α-cristobalite SiO2(101) with 4.9 single silanols per nm², band of the Si-O stretch of OH bonded to Hf and Si (mixed with the motion of the slab's own bonds; one mode per cell) at the reacting site after the step B-O-H* + HfCl4 → B-O-HfCl3* + HCl (earlier: BCl3 binds at O-H and loses Cl as HCl, then H2O replaces the grafted group's Cl with OH, releasing HCl (twice)), 1.6 nm² cell by PBEsol (remark: such values missed their lab check in r2SCAN+rVV10; the product may have lower forms) -> harmonic vibrational wavenumber ν̃ 865 cm^-1